Crystal; Space group; Functional; Remark; SnSe–PbSe mixing energy (Fm-3m endmembers as reference) [meV/atom]
SnPbSe2; P4/mmm; PBEsol; doubtful: the cell and its end members may not have kept one structure; 5.425